First-principles data

crystal	system	method	remark	log10[k(25 °C)/s⁻¹] for crossing the barrier	log10[k(250 °C)/s⁻¹] for crossing the barrier	log10[k(600 °C)/s⁻¹] for crossing the barrier
Si(111), with one H on each top Si atom	etch step (*Si)SiCl3 → *SiCl + SiCl2(g) (SiCl2 leaving; once the site has reacted with 2 HCl), 1.15 nm² cell	transition-state theory on HSE06-D3(BJ)//r²SCAN+rVV10 with a CCSD(T) cluster correction	r2SCAN+rVV10 missed its lab check on barriers	-21.8	-6.7	1.3